Computed values

1. Ba3SrSi8 (P-3m1), spin-orbit: if heavy: isotropic Eliashberg theory in r2SCAN superconducting transition temperature from isotropic Eliashberg theory 0.0 K
2. CaAl2O4 (I-4): r2SCAN meta-GGA density 2.75 g/cm3, energy above the convex hull of competing phases 77 meV per atom, atomization energy per atom 6.20 eV/atom; vs measured: CaAl2O4 (phase not stated): density = 2.981 g/cm³ (298 K, monoclinic)
3. Li5Ir4F (P63/mmc): r2SCAN+rVV10 range of the plasma energy ħω_p over all directions (highest minus lowest) 8.08 eV
4. PtZn4 (Cm), (10-1) slab: r2SCAN meta-GGA surface energy 1.2 J/m2
5. Zn3CrN4 (Pmn21), (010) surface, no spin: r2SCAN meta-GGA surface energy 1.0 J/m2
6. HfBe2 (P63/mmc): r2SCAN meta-GGA magnetic moment 0.0 μ_B/atom
7. TiNiZn2 (Fm-3m), (100) slab, spin polarization neglected: r2SCAN meta-GGA surface energy 1.6 J/m2
8. HoScHg (Pnma), (100) slab: GGA-PBEsol surface energy 1.3 J/m2
9. OsB (P-6m2): r2SCAN, from the optical spectrum plasma frequency ω_p of the free electrons 6.57 eV
10. Hf4CN3 (I4/mmm): r2SCAN, from the Fermi surface average plasma frequency 7.11 eV
11. BaCu2O4 (Fmmm), temperature: 300: HSE06 hybrid DFT largest principal value of the lattice thermal conductivity tensor at room temperature (HSE06, phonon BTE) 34.71 W/mK, mean lattice contribution to the thermal conductivity at room temperature with all elements monoisotopic (Boltzmann equation, HSE06) 14.53 W/mK, HSE06-BTE ratio of four-phonon to total scattering for heat-conducting modes at room temperature 11.9 %, thermal-conductivity-weighted median phonon mean free path at room temperature from HSE06 BTE calculations 16.1 nm, phonon thermal conductivity along a at room temperature from the BTE with HSE06 force constants 4.64 W/mK, lattice thermal conductivity along the b axis at room temperature from the Boltzmann transport equation with HSE06 34.71 W/mK
12. Ti2WO7 (C2/m): r2SCAN+U (remark: without LO-TO splitting) highest optical phonon frequency at Γ 1065 cm-1
13. Nd7Mn9O28 (Pm): r2SCAN meta-GGA bulk modulus B_0 186 GPa
14. Sr2BiCoTi2O9 (P-3m1): HSE06 hybrid DFT calculated E_g^dir 3.65 eV, calculated SOC-corrected band gap 3.08 eV
15. GaHfNbO6 (I-4), gap: HSE06, wavelength: 193, period: 100, width: 30, height: 150: Meep, on r2SCAN with the gap of HSE06 wire-grid polarisation extinction ratio for 193 nm light 38.8 dB, transmission of the wire grid at 193 nm 29 %
16. MoTeSe (Pm): HSE06, on the structure from r2SCAN+rVV10 HSE06 electronic dielectric constant 13.56
17. CdSb2 (I4122), (211) slab: r2SCAN+rVV10 surface energy 0.5 J/m2
18. CrPt2 (Immm): r2SCAN meta-GGA calculated bandgap energy 0.0 eV
19. YOF (C2/c), temperature: 300: r2SCAN meta-GGA phonon thermal conductivity κ_ph in the direction where it is highest, from the Boltzmann equation with r2SCAN at room temperature 2.34 W/mK, isotope-pure κ_ph at room temperature, averaged over directions (BTE, r2SCAN) 2.23 W/mK, r2SCAN BTE 4ph share of heat-carrying phonon scattering at room temperature 9.7 %, phonon MFP at 50% of cumulative κ_L at room temperature from the Boltzmann transport equation with r2SCAN 28.7 nm, r2SCAN phonon thermal conductivity in the a direction at room temperature from Boltzmann transport theory 2.18 W/mK, component of the lattice thermal conductivity tensor along b at room temperature (DFT-r2SCAN, BTE) 2.19 W/mK
20. YWN3 (R3c): r2SCAN meta-GGA V/N 12 Å³ per atom
21. GeRuO4 (Cmmm): r2SCAN meta-GGA shear modulus of elasticity 132 GPa, tensile modulus 339 GPa
22. Cu2WO4 (I41/a): r2SCAN meta-GGA E_form -1.4 eV/atom
23. TlAgBi2SnSe2S3 (P3m1): r2SCAN+rVV10 E_form -0.4 eV/atom
24. YMnCo4 (P63mc), (21-30) slab: r2SCAN meta-GGA work function φ 3.4 eV